DFT results

Si(100)-(2×1):Br with one Br per dimer Si atom, one impact of a neutral 5 eV H atom, incident along the normal, aimed at a point 0.1 Å from the highest Si atom, on a line that passes 0.77 Å from Br 2.1 Å above the top and 0.10 Å from Si at the top, slab at 0 K, depths below the host's highest atom, negative above it / r2SCAN molecular dynamics (remark: one trajectory, not a mean) / distance from the projectile to its nearest atom (at 13.3 fs) 1.73 Å / distance from the projectile to its nearest atom (at 15.5 fs) 1.15 Å / distance from the projectile to its nearest atom (at 16.2 fs) 1.05 Å / distance from the projectile to its nearest atom (at 41.7 fs) 2.11 Å / distance from the projectile to its nearest atom (at 74.4 fs) 1.80 Å / distance from the projectile to its nearest atom (at 108.9 fs) 1.43 Å
α-quartz SiO2, Zr at the Si position, q = 0 / r2SCAN (remark: such values missed their lab check; the frozen core may make Si's shifts 10 to 20% too large) / initial-state Si 2p binding-energy shift from the perfect crystal (one atom 3.2 Å from the defect's centre) -0.22 eV / initial-state Si 2p binding-energy shift from the perfect crystal (mean over 3 atoms 3.3 Å from the defect's centre) -0.26 eV
reaction Ti(CH3C(CH2)CH3)(CH3)Cl2* → Ti(CH3)Cl2* + CH3C(CH2)CH3* on Al3Ti(110) / non-spin-polarized r2SCAN+rVV10//rev-vdW-DF2 in VASP (remark: the same calculation in rev-vdW-DF2 missed its lab check; these minima needn't be the lowest) / forward barrier from the local minimum just before the transition state 0.213 eV / reverse barrier from the local minimum just after the transition state 0.159 eV
gas-phase reaction Si(NMe2)3(OCH2CF3) → Si(NMe2)3 + OCH2CF3 / PBE0-D3(BJ) (remark: not checked against measurements) / bond dissociation enthalpy at 298 K 487.3 kJ/mol / reaction entropy at 298 K and 1 bar 219 J/(mol K)
gaseous SiMe⁻, triplet, anion of: methylsilicon / ωB97X-D3(BJ) / Si-C distance 1.974 Å
RuO4* → RuO3* + O* on Ru(0001) already carrying 11.8 × 10¹⁴ Si adatoms/cm², surface cell area 1.02 nm² / RPBE//rev-vdW-DF2 (remark: the layer has a lower arrangement that the search missed; the barrier may be too high, as the path starts above the reactants' lowest state; the saddle has no imaginary mode on a rigid slab; the surface itself rearranges; the layer rearranges into a lower form than its reference) / energy of the transition state relative to the gas-phase reactant -6.71 eV
FSG dielectric (SiOF) with [F] = 7 at.% (Si36F8O68), reaction Si-F + HBr → Si-Br + HF of one molecule with one Si-F bond, for the bond with the lowest-energy transition state found / rev-vdW-DF2 on r2SCAN+rVV10 geometries (remark: barely checked against measurements; the glass is a bond-switching model; probably about 0.2 eV too low, to judge by coupled cluster on molecules) / activation barrier (from the molecule's lowest state beside the bond) 1.71 eV
a-Al2O3 slab with 7.2 surface OH per nm², HfCl4 adsorbed on a full inhibitor layer of acetic acid (bound by AcOH + OH* → C2H3O2* + H2O; 5.4 per nm²), less one molecule per cell,, 1.11 nm² supercell / transition-state theory on HSE06-D3(BJ)//r2SCAN+rVV10 (remark: not checked against measurements; one patch of a glass that a learned potential made; the reference layer relaxed to a lower form; the slab has a lower form; with estimated vibrations) / Arrhenius activation energy of molecular desorption (250 °C) 1.82 eV / log10 of the rate constant of molecular desorption in s⁻¹ (150 °C) -3.5 / log10 of the rate constant of molecular desorption in s⁻¹ (250 °C) 0.7 / log10 of the rate constant of molecular desorption in s⁻¹ (350 °C) 3.5